First-principles data

r2SCAN predicts that a TiSn2O6(101) slab (P4_2/mnm) (outermost layer O, subsurface Ti, from the bulk band edges) has an ionization energy of 7.79 eV.
HSE06 gives a CaCo2F6(10-10) slab (P-31m) (outermost layer CoF2, subsurface CaF2, from the bulk band edges) an ionization energy of 6.64 eV.
r2SCAN gives the (011) surface of Zr6O11 (Pmm2) (ending in O over 2 Zr, from the bulk band edges) an ionization energy of 3.52 eV.
HSE06 gives a Mn2TiS6(0001) slab (P-3m1) (outermost layer S, subsurface Ti, from the bulk band edges) an ionization energy of 6.04 eV.
HSE06 gives a Sb2Te2S(011) slab (Pnma) (outermost layer Te, subsurface Sb, from the bulk band edges) an ionization energy of 5.04 eV.
r2SCAN gives a magnesium heptaboride(110) slab (Imma) (outermost layer Mg, subsurface 2 B, from the bulk band edges) an ionization energy of 4.84 eV.
HSE06 gives the (110) surface of BiScO3 (C2/c) (ending in half a plane of Sc over O, from the bulk band edges) an ionization energy of 5.82 eV.
HSE06 predicts that a chromium arsenate(010) slab (Pnma) (outermost layer a half layer of Cr, subsurface O, from the bulk band edges) has an ionization energy of 7.10 eV.
r2SCAN gives a Sr3Mg2Cu2As4(0001) slab (P-3m1) (outermost layer Mg, subsurface As, from the bulk band edges) an ionization energy of 2.79 eV.
HSE06 predicts that a (331)-oriented surface of potassium hexafluoromanganate(IV) (Fm-3m) (outermost layer a half layer of F, subsurface a half layer of KF, a half layer of Mn, a half layer of KF, 2 F, a half layer of F and KF, from the bulk band edges) has an ionization energy of 10.14 eV.
HSE06 predicts that a Cu2Al2Te3Se(110) slab (C2) (outermost layer Cu, subsurface Te, from the bulk band edges) has an ionization energy of 5.43 eV.
HSE06 gives a MgSb4Te7(0001) slab (P-3m1) (outermost layer Te, subsurface Sb, Te and Mg, from the bulk band edges) an ionization energy of 4.70 eV.
HSE06 predicts that a Rb2Se3(010) slab (Cmc2_1) (outermost layer Se, subsurface 2 Se, from the bulk band edges) has an ionization energy of 5.22 eV.
r2SCAN predicts that a Ba3SrTi4O12(110) slab (I4mm) (outermost layer a half layer of O, subsurface BaSrTi2O2, from the bulk band edges) has an ionization energy of 6.15 eV.
HSE06 predicts that a K2MoO3S(100) slab (C2/m) (outermost layer K, subsurface O, from the bulk band edges) has an ionization energy of 4.63 eV.
r2SCAN gives a MgBeO2(110) slab (Pna2_1) (outermost layer BeO, subsurface BeO, from the bulk band edges) an ionization energy of 7.77 eV.